DFT results

* (010)-oriented orthorhombic Ag$_3$GaAl$_2$ surface (space group Pmmn, #59), 17.5 Å film: r²SCAN-L theoretical E$_{gap}$ 0.0 eV
* hexagonal ordered ScTe$_{0.5}$Se$_{0.5}$ (space group P$\bar{6}$m2, #187): v2-sregTM theoretical E$_{gap}$ 0.0 eV
* (110)-oriented cubic CaMgAgGa surface (space group F$\bar{4}$3m, #216), 4.9 Å film: HSEsol theoretical E$_{gap}$ 0.0 eV
* (11$\bar{2}$0)-oriented rhombohedral SrCaRhGa surface (space group R3m, #160), 6.4 Å film: r²SCAN theoretical E$_{gap}$ 0.0 eV